{"formula": "NH3 on the (101) face of low-cristobalite SiO2 bearing 4.9 single silanol groups per nm²", "case": "molecularly adsorbed at 0.61 per nm²", "xc": "RPBE-D3//r²SCAN+rVV10", "remark": "the same calculation in r2SCAN+rVV10 missed its lab check", "adsorption energy, negative when adsorption is favourable [eV]": -0.67}
{"formula": "1,3-dimethylimidazol-2-ylidene adsorbed on hydroxylated monoclinic HfO2(-111), with 2.3 terminal OH and 2.3 bridging OH per nm²", "case": "molecularly adsorbed at 0.76 per nm²", "xc": "rev-vdW-DF2//r²SCAN+rVV10", "remark": "not checked against measurements", "adsorption energy, negative when adsorption is favourable [eV]": -1.61}
{"formula": "Al(NMe2)3 adsorbed on Si(100)-(2×1), with one H on each dimer atom", "case": "molecularly adsorbed at 0.85 per nm²", "xc": "ωB97M-V//r²SCAN+rVV10", "remark": "not checked against measurements; counts from the monomer, though the vapour can be largely dimers; at best metastable, as a reacted form is lower in r2SCAN+rVV10", "adsorption energy, negative when adsorption is favourable [eV]": -0.74}
{"formula": "HfI4(ads) on bare α-phase Al2O3(0001)", "case": "molecularly adsorbed at 0.73 per nm²", "xc": "RPBE-D3//r²SCAN+rVV10", "remark": "not checked against measurements; at best metastable, as a reacted form is lower in r2SCAN+rVV10", "adsorption energy, negative when adsorption is favourable [eV]": -3.67}
{"formula": "CpH adsorbed on bare Mo(110)", "case": "molecularly adsorbed at 0.89 per nm²", "xc": "vdW-DF2", "remark": "the same calculation in r2SCAN+rVV10 missed its lab check", "adsorption energy, negative when adsorption is favourable [eV]": -1.13}